{"compound": "TiNb2Ru3", "space_group": "P4/mmm", "system": "(110) surface, 10.7 Å film", "method": "MS0", "remark": "doubtful: it includes the strain energy of another functional's geometry", "surface energy per unit area [J m⁻²]": 2.47}
{"compound": "Hf₃Pd₅", "space_group": "P4/mmm, #123", "system": "(1 1 0) surface, 7.2 Å thin film", "method": "HSE06", "remark": "doubtful: it includes the strain energy of another functional's geometry", "surface energy per unit area [J m⁻²]": 1.63}
{"compound": "AgZnVO4", "space_group": "I-4", "system": "(100) surface, 7.6 Å film", "method": "PBEsol+U", "remark": "doubtful: it includes the strain energy of another functional's geometry", "surface energy per unit area [J m⁻²]": 0.55}
{"compound": "Ta₂Nb", "space_group": "I4/mmm, #139", "system": "(1 0 0) surface, 11.5 Å thin film", "method": "HSE06", "remark": "doubtful: it includes the strain energy of another functional's geometry", "surface energy per unit area [J m⁻²]": 2.56}